Simulation summary

Q: What does r²SCAN+D3(BJ) give for CaPS3 [R-3]?
A: The hole effective mass m_h* harmonically averaged over directions is 1.469 m₀.

Q: What does DFT-PBEsol give for GeSiO4 [P21/c]?
A: The hole effective mass m_h* harmonically averaged over directions is 1.281 m₀.

Q: What does DFT-r2SCAN give for InSb2Se [P-1]?
A: The hole effective mass m_h* harmonically averaged over directions is 0.271 m₀.

Task: estimate the TASK result for Hf2ZrS3Se3 [R3].
Answer: hole effective mass m_h* harmonically averaged over directions 0.364 m₀

Task: estimate the TASK result for a 2D sheet of zirconium selenide ZrSe2 [P63mc] (number of layers: 1).
Answer: hole effective mass m_h* harmonically averaged over directions 0.227 m₀

Task: estimate the r²SCAN+D3(BJ) result for a 2D sheet of Sr2ZnO2I2 [I4/mmm] (3 ML).
Answer: hole effective mass m_h* harmonically averaged over directions 0.493 m₀

Task: estimate the DFT-r2SCAN result for Ag2CdHg3Al2S8 [C2].
Answer: hole effective mass m_h* harmonically averaged over directions 0.405 m₀ and excess enthalpy over a mechanical mixture of Ama2 AgCd2AlS4 and Ama2 AgHg2AlS4 -1.850 meV/atom

Q: What does DFT-PBEsol give for the copper niobium vanadium oxide Cu2NbVO6 [R3] (remark: doubtful)?
A: The hole effective mass m_h* harmonically averaged over directions is 2.700 m₀.